Simulation summary

- hexagonal lanthanum(III) oxide [P3̄m1, no. 164], Zr(La)-N(O) complex, charge +1, spin 1/2, on the O site with 6 La at a mean 2.73 Å, about C1 symmetry, nucleus: Zr with 5 O at 2.05 to 2.22 Å and 1 N at 2.34 Å, part of the defect, 2.34 Å from the atom with the most spin: PBEsol on HSE06 geometries (remark: this charge is never the stable one; the isotropic part is numerically unsure by about 3 MHz; the isotropic part lacks core polarization) isotropic component of the ⁹¹Zr hyperfine tensor 7.84 MHz
- zirconium orthosilicate [I4₁/amd, no. 141], Y(Zr)-P(Si) complex, charge +1, spin 1/2, about Cs symmetry, nucleus: Zr with 8 O at 2.06 to 2.28 Å, 2.28 Å from the atom with the most spin: DD-PBE0 on HSE06 geometries (remark: the isotropic part is numerically unsure by about 3 MHz; the isotropic part lacks core polarization) isotropic component of the ⁹¹Zr hyperfine tensor 6.51 MHz
- hafnium zirconate [Pc, no. 7], Ta(Hf)-Al(Zr) complex, polar orthorhombic phase, Hf and Zr in alternate (001) planes, charge -1, spin 1/2, about C1 symmetry, nucleus: Zr with 7 O at 2.05 to 2.31 Å, 3.43 Å from the atom with the most spin: DD-PBE0 on HSE06 geometries (remark: hardly checked against measurements for such a metal; the isotropic part is numerically unsure by about 3 MHz; the isotropic part lacks core polarization) isotropic component of the ⁹¹Zr hyperfine tensor -3.36 MHz
- monoclinic zirconium oxide [P2₁/c, no. 14], Va(O)-Cl(O) complex, charge +2, spin 1/2, on the O site with 3 Zr at a mean 2.09 Å and the O site with 3 Zr at a mean 2.09 Å, about C1 symmetry, nucleus: Zr with 5 O at 2.02 to 2.14 Å and 1 Cl at 2.43 Å, 3.61 Å from the atom with the most spin: HSE06 (remark: hardly checked against measurements for such a metal; much of the isotropic part may be the PAW potential's error; the isotropic part is numerically unsure by about 3 MHz; the orbital term is left out, and may be large; the isotropic part lacks core polarization) isotropic component of the ⁹¹Zr hyperfine tensor -2.99 MHz
- w-aluminium nitride, Zr(Al)-S(N) complex, charge +1, spin 1/2, about Cs symmetry, nucleus: Zr with 4 N at 2.04 to 2.42 Å and 1 S at 2.44 Å, part of the defect and with the most spin: HSE06 (remark: hardly checked against measurements for such a metal; much of the isotropic part may be the PAW potential's error; the isotropic part is numerically unsure by about 3 MHz; the orbital term is left out, and may be large; the isotropic part lacks core polarization) isotropic component of the ⁹¹Zr hyperfine tensor 86.5 MHz
- α-quartz SiO2 [P3221], Zr on Si's site next to Zr on Si's site, charge +1, spin 1/2, about C1 symmetry, nucleus: Zr with 6 O at 1.90 to 2.83 Å, part of the defect, 2.17 Å from the atom with the most spin: r2SCAN on HSE06 geometries (remark: the isotropic part is numerically unsure by about 3 MHz; the isotropic part lacks core polarization; in a test radical the isotropic part was over 25% off the all-electron value) isotropic component of the ⁹¹Zr hyperfine tensor 18.8 MHz
- monoclinic hafnium dioxide [P2₁/c, no. 14], Va(O)-Zr(Hf) complex, charge -1, spin 1/2, on the O site with 4 Hf at a mean 2.20 Å, about C1 symmetry, nucleus: Zr with 6 O at 2.12 to 2.28 Å, part of the defect and with the most spin: HSE06 (remark: hardly checked against measurements for such a metal; much of the isotropic part may be the PAW potential's error; the isotropic part is numerically unsure by about 3 MHz; the orbital term is left out, and may be large; the isotropic part lacks core polarization) isotropic component of the ⁹¹Zr hyperfine tensor 45.1 MHz
- cubic yttrium(III) oxide [Ia3̄, no. 206], Oᵢ-Zr(Y) complex, charge 0, spin 1/2, on the Y site with 6 O at a mean 2.28 Å, about C1 symmetry, nucleus: Zr with 7 O at 2.12 to 2.25 Å, part of the defect, 2.12 Å from the atom with the most spin: r2SCAN on HSE06 geometries (remark: this charge is never the stable one; the isotropic part is numerically unsure by about 3 MHz; the isotropic part lacks core polarization; in a test radical the isotropic part was over 25% off the all-electron value) isotropic component of the ⁹¹Zr hyperfine tensor 13.1 MHz